Simulation summary

compound & space group & system & method & remark & result \\
\hline
Ti2MnF9 & P-3m1 & - & DFT-r2SCAN & without LO-TO splitting & highest zone-center phonon 672 cm-1 \\
TaNi6Cd & P4/mmm & (001)-plane biaxial strain: -3% & DFT-PBEsol & - & density of states within about 0.2 eV of the Fermi level 0.709 states/eV per atom; energy relative to the unstrained cell 19.53 meV/atom; mean in-plane stress, positive in tension -9.033 GPa \\
C5H5NO3S & P21/c & P = 1.5 GPa & PBEsol+D3 & - & electron effective mass 2.05 m_e \\
Ti4MoAl3 & P4/mmm & - & rSCAN & - & density of states within about 0.2 eV of the Fermi level 0.673 states/eV per atom \\